DFT results

compound; case; theory; remark; initial-state O 1s binding-energy shift (relative to its element's mean in the defect-free film) [eV]; initial-state O 1s binding-energy shift (relative to the same atom without the defect) [eV]
amorphous indium gallium oxide with an atomic In:Ga ratio of 3:1; "O atom (bonded to 4 In; 2.73 Å from the defect) at an O vacancy (charge 0; the missing O was bonded to 3 In and 1 Ga; nearest metals In at 1.8 Å, In at 2.0 Å, Ga at 2.1 Å, In at 2.7 Å and Ga at 3.7 Å)"; r²SCAN; "not checked against measurements; a learned potential made the glass; it may ionize in a larger cell; with the core hole its sign may differ"; -0.25; 0.14
a-InGaZnO (In:Ga:Zn = 3:2:1); "O atom (bonded to 4 In; 3.24 Å from the defect) at an O vacancy holding one H (charge -1; as H on metal; the missing O was bonded to 3 In; nearest metals In at 1.9 Å, In at 2.0 Å, In at 2.4 Å, In at 3.0 Å and Ga at 3.5 Å)"; r²SCAN; "not checked against measurements; a learned potential made the glass; metals trap two of the electrons, and in HSE06 such forms are almost never as stable as charge +1; without the cell's charged background, about 0.2 eV higher per unit of positive charge; with the core hole its sign may differ"; -0.08; 0.13
amorphous gallium zinc oxide with an atomic Ga:Zn ratio of 5:1; "O atom (bonded to 3 Ga; 3.32 Å from the defect) at an O vacancy (charge 0; the missing O was bonded to 3 Ga; nearest metals Ga at 1.5 Å, Ga at 1.7 Å, Ga at 2.4 Å, Ga at 3.1 Å and Ga at 3.4 Å)"; r²SCAN; "not checked against measurements; a learned potential made the glass; with the core hole its sign may differ"; 0.33; -0.26
a-InGaZnO (In:Ga:Zn = 1:3:6); "O atom (bonded to 1 In, 1 Ga and 1 Zn; 2.63 Å from the defect) at an O vacancy holding one H (charge -1; as H on metal; the missing O was bonded to 1 Ga and 3 Zn; nearest metals Zn at 1.5 Å, Ga at 1.7 Å, Zn at 2.0 Å, Zn at 2.3 Å and Ga at 3.5 Å)"; r²SCAN; "not checked against measurements; a learned potential made the glass; metals trap two of the electrons, and in HSE06 such forms are almost never as stable as charge +1; without the cell's charged background, about 0.2 eV higher per unit of positive charge; with the core hole its sign may differ"; -0.35; -0.11
a-InGaZnO (In:Ga:Zn = 1:3:2); "O atom (bonded to 1 In, 2 Ga and 1 Zn; 2.37 Å from the defect) at an O vacancy holding two H (charge 0; as two H on metals; the missing O was bonded to 2 Ga and 2 Zn; nearest metals Zn at 1.9 Å, Ga at 2.0 Å, Ga at 2.1 Å, Zn at 2.4 Å and Zn at 3.4 Å)"; r²SCAN; "not checked against measurements; a learned potential made the glass; with the core hole its sign may differ"; -0.43; -0.02
amorphous gallium zinc oxide with an atomic Ga:Zn ratio of 1:1; "O atom (bonded to 1 Ga and 3 Zn; 3.76 Å from the defect) at interstitial H (charge +1; as a hydroxyl; nearest metals Zn at 2.3 Å, Ga at 2.3 Å, Zn at 2.4 Å, Ga at 2.6 Å and Ga at 2.6 Å)"; r²SCAN; "not checked against measurements; a learned potential made the glass; without the cell's charged background, about 0.2 eV higher per unit of positive charge; with the core hole its sign may differ"; 0.65; 0.42
amorphous indium gallium oxide with an atomic In:Ga ratio of 1:5; "O atom (bonded to 3 Ga; 3.14 Å from the defect) at interstitial H (charge -1; as a hydroxyl; nearest metals Ga at 2.4 Å, Ga at 2.7 Å, In at 2.7 Å, Ga at 2.8 Å and In at 3.2 Å)"; r²SCAN; "not checked against measurements; a learned potential made the glass; it may ionize in a larger cell; metals trap two of the electrons, and in HSE06 such forms are almost never as stable as charge +1; without the cell's charged background, about 0.2 eV higher per unit of positive charge; with the core hole its sign may differ"; -0.37; -0.20
amorphous Ga-Zn oxide (Ga:Zn = 1:2); "O atom (bonded to 1 Ga and 2 Zn; 3.90 Å from the defect) at an O vacancy (charge +2; the missing O was bonded to 2 Ga and 1 Zn; nearest metals Zn at 2.8 Å, Ga at 2.9 Å, Ga at 3.0 Å, Zn at 3.0 Å and Ga at 3.3 Å)"; r²SCAN; "not checked against measurements; a learned potential made the glass; includes a lasting rearrangement of the glass; without the cell's charged background, about 0.2 eV higher per unit of positive charge; with the core hole its sign may differ"; -0.20; 0.16
amorphous In-Zn oxide (In:Zn = 1:3); "O atom (bonded to 1 In and 3 Zn; 3.54 Å from the defect) at interstitial H (charge -1; as H on metal; nearest metals Zn at 1.6 Å, Zn at 1.7 Å, Zn at 2.8 Å, Zn at 3.1 Å and Zn at 3.2 Å)"; r²SCAN; "not checked against measurements; a learned potential made the glass; usually not the lowest form at this charge; includes a lasting rearrangement of the glass; without the cell's charged background, about 0.2 eV higher per unit of positive charge; with the core hole its sign may differ"; 0.08; -0.12
amorphous indium zinc oxide with an atomic In:Zn ratio of 1:2; "O atom (bonded to 3 In and 1 Zn; 3.86 Å from the defect) at interstitial H (charge -1; as a hydroxyl; nearest metals In at 2.4 Å, Zn at 2.5 Å, Zn at 2.5 Å, In at 2.6 Å and Zn at 3.4 Å)"; r²SCAN; "not checked against measurements; a learned potential made the glass; it may ionize in a larger cell; metals trap two of the electrons, and in HSE06 such forms are almost never as stable as charge +1; without the cell's charged background, about 0.2 eV higher per unit of positive charge; with the core hole its sign may differ"; -0.23; -0.05
amorphous In-Ga oxide (In:Ga = 2:1); "O atom (bonded to 1 In and 3 Ga; to 1 In and 2 Ga without the defect; 3.89 Å from the defect) at interstitial H (charge -1; as a hydroxyl; nearest metals In at 2.4 Å, In at 2.5 Å, In at 2.5 Å, In at 2.9 Å and Ga at 3.2 Å)"; r²SCAN; "not checked against measurements; a learned potential made the glass; it may ionize in a larger cell; metals trap two of the electrons, and in HSE06 such forms are almost never as stable as charge +1; includes a lasting rearrangement of the glass; without the cell's charged background, about 0.2 eV higher per unit of positive charge; with the core hole its sign may differ"; 0.42; 0.15
a-InGaZnO (In:Ga:Zn = 2:3:1); "O atom (bonded to 3 In and 1 Ga; 3.03 Å from the defect) at interstitial H (charge +1; as a hydroxyl; nearest metals Ga at 2.5 Å, In at 2.6 Å, In at 2.8 Å, In at 2.8 Å and In at 3.1 Å)"; r²SCAN; "not checked against measurements; a learned potential made the glass; without the cell's charged background, about 0.2 eV higher per unit of positive charge; with the core hole its sign may differ"; 0.45; 0.04
amorphous In-Ga-Zn oxide (In:Ga:Zn = 2:1:3); "O atom (bonded to 2 In and 2 Zn; 3.30 Å from the defect) at an O vacancy holding one H (charge -1; as H on metal; the missing O was bonded to 1 In and 3 Zn; nearest metals In at 1.6 Å, Zn at 2.0 Å, Zn at 2.0 Å, Zn at 2.2 Å and Zn at 3.1 Å)"; r²SCAN; "not checked against measurements; a learned potential made the glass; it may ionize in a larger cell; metals trap two of the electrons, and in HSE06 such forms are almost never as stable as charge +1; without the cell's charged background, about 0.2 eV higher per unit of positive charge; with the core hole its sign may differ"; -0.34; 0.01
amorphous Ga-Zn oxide (Ga:Zn = 2:1); "O atom (bonded to 2 Ga and 1 Zn; 3.51 Å from the defect) at interstitial H (charge +1; as a hydroxyl; nearest metals Ga at 2.4 Å, Zn at 2.5 Å, Zn at 2.6 Å, Ga at 2.8 Å and Ga at 3.1 Å)"; r²SCAN; "not checked against measurements; a learned potential made the glass; without the cell's charged background, about 0.2 eV higher per unit of positive charge; with the core hole its sign may differ"; 0.50; 0.23
a-InGaZnO (In:Ga:Zn = 10:1:1); "O atom (bonded to 2 In and 1 Zn; to 3 In and 1 Zn without the defect; 3.31 Å from the defect) at an O vacancy (charge +2; the missing O was bonded to 2 In and 1 Zn; nearest metals In at 2.4 Å, Zn at 2.5 Å, In at 2.6 Å, In at 3.3 Å and In at 3.6 Å)"; r²SCAN; "not checked against measurements; a learned potential made the glass; the structure isn't a minimum in HSE06; includes a lasting rearrangement of the glass; without the cell's charged background, about 0.2 eV higher per unit of positive charge; with the core hole its sign may differ"; -0.04; -0.50
amorphous InGaZnO₄ with a low mass density of 5.24 g cm⁻³; "O atom (bonded to 1 In and 2 Ga; 2.80 Å from the defect) at an O vacancy holding two H (charge 0; as two H on metals; the missing O was bonded to 1 In, 1 Ga and 1 Zn; nearest metals Ga at 1.7 Å, Zn at 2.0 Å, In at 2.6 Å, Zn at 3.0 Å and In at 3.6 Å)"; r²SCAN; "not checked against measurements; a learned potential made the glass; includes a lasting rearrangement of the glass; with the core hole its sign may differ"; 0.06; -0.02
a-InGaZnO (In:Ga:Zn = 1:4:1); "O atom (bonded to 1 Ga and 2 Zn; 2.76 Å from the defect) at an O vacancy holding two H (charge +2; as one H on metal and a hydroxyl; the missing O was bonded to 3 Ga; nearest metals Ga at 1.5 Å, Zn at 2.9 Å, Ga at 3.0 Å, Ga at 3.0 Å and Ga at 3.0 Å)"; r²SCAN; "not checked against measurements; a learned potential made the glass; includes a lasting rearrangement of the glass; without the cell's charged background, about 0.2 eV higher per unit of positive charge; with the core hole its sign may differ"; 0.14; 0.45
amorphous indium zinc oxide with an atomic In:Zn ratio of 2:1; "O atom (of a hydroxyl; neighbours In at 2.21 Å (which has 6 O), In at 2.27 Å (5 O); H at 0.970 Å; 0.97 Å from the defect) at interstitial H (charge -1; as a hydroxyl; nearest metals Zn at 2.3 Å, In at 2.5 Å, In at 2.7 Å, In at 2.8 Å and In at 2.9 Å)"; r²SCAN; "not checked against measurements; a learned potential made the glass; it may ionize in a larger cell; metals trap two of the electrons, and in HSE06 such forms are almost never as stable as charge +1; without the cell's charged background, about 0.2 eV higher per unit of positive charge; with the core hole its sign may differ"; 0.44; 0.28
amorphous In-Ga-Zn oxide (In:Ga:Zn = 3:1:1); "O atom (bonded to 3 In and 1 Zn; 2.87 Å from the defect) at interstitial H (charge +1; as a hydroxyl; nearest metals Zn at 2.3 Å, In at 2.6 Å, In at 2.6 Å, In at 2.6 Å and In at 3.0 Å)"; r²SCAN; "not checked against measurements; a learned potential made the glass; the structure isn't a minimum in HSE06; includes a lasting rearrangement of the glass; without the cell's charged background, about 0.2 eV higher per unit of positive charge; with the core hole its sign may differ"; 0.13; -0.09
a-InGaZnO (In:Ga:Zn = 2:1:2); "O atom (bonded to 2 In, 1 Ga and 1 Zn; 3.48 Å from the defect) at an O vacancy holding one H (charge -1; as H on metal; the missing O was bonded to 3 In and 1 Zn; nearest metals In at 1.8 Å, In at 2.2 Å, Zn at 2.2 Å, In at 2.3 Å and Zn at 3.7 Å)"; r²SCAN; "not checked against measurements; a learned potential made the glass; it may ionize in a larger cell; metals trap two of the electrons, and in HSE06 such forms are almost never as stable as charge +1; without the cell's charged background, about 0.2 eV higher per unit of positive charge; with the core hole its sign may differ"; -0.43; -0.07
a-InGaZnO (In:Ga:Zn = 1:2:1); "O atom (bonded to 2 Ga and 1 Zn; to 3 Ga and 1 Zn without the defect; 1.68 Å from the defect) at an O vacancy with two H 2.2 and 4.7 Å away (charge +2; as one H on metal and a hydroxyl; the missing O was bonded to 2 In, 1 Ga and 1 Zn; the metals nearest to the vacant site are Zn at 2.0 Å, Ga at 2.1 Å, In at 2.5 Å, In at 2.9 Å and Ga at 3.2 Å)"; r²SCAN; "not checked against measurements; a learned potential made the glass; without the cell's charged background, about 0.2 eV higher per unit of positive charge; with the core hole its sign may differ"; 0.43; 0.40
a-InGaZnO (In:Ga:Zn = 5:1:6); "O atom (bonded to 2 In and 2 Zn; to 2 In and 1 Zn without the defect; 3.92 Å from the defect) at an O vacancy holding one H (charge -1; as H on metal; the missing O was bonded to 3 In and 1 Ga; nearest metals In at 2.2 Å, In at 2.6 Å, Ga at 2.7 Å, In at 2.8 Å and In at 3.3 Å)"; r²SCAN; "not checked against measurements; a learned potential made the glass; it may ionize in a larger cell; metals trap two of the electrons, and in HSE06 such forms are almost never as stable as charge +1; without the cell's charged background, about 0.2 eV higher per unit of positive charge; with the core hole its sign may differ"; -0.06; 0.35
a-InGaZnO (In:Ga:Zn = 3:1:2); "O atom (bonded to 2 Ga and 2 Zn; to 2 Ga and 1 Zn without the defect; 3.21 Å from the defect) at an O vacancy with one H 2.8 Å away (charge -1; as H on metal; the missing O was bonded to 2 In, 1 Ga and 1 Zn; the metals nearest to the vacant site are In at 1.5 Å, In at 2.1 Å, Zn at 2.2 Å, Ga at 2.2 Å and Ga at 3.4 Å)"; r²SCAN; "not checked against measurements; a learned potential made the glass; metals trap two of the electrons, and in HSE06 such forms are almost never as stable as charge +1; without the cell's charged background, about 0.2 eV higher per unit of positive charge; with the core hole its sign may differ"; 0.23; 0.08
amorphous indium zinc oxide with an atomic In:Zn ratio of 5:1; "O atom (bonded to 3 In; 2.57 Å from the defect) at an O vacancy holding one H (charge -1; as H on metal; the missing O was bonded to 3 In; nearest metals In at 1.7 Å, In at 2.0 Å, In at 2.3 Å, In at 2.9 Å and Zn at 3.4 Å)"; r²SCAN; "not checked against measurements; a learned potential made the glass; the structure isn't a minimum in HSE06; it may ionize in a larger cell; metals trap two of the electrons, and in HSE06 such forms are almost never as stable as charge +1; without the cell's charged background, about 0.2 eV higher per unit of positive charge; with the core hole its sign may differ"; -0.45; -0.02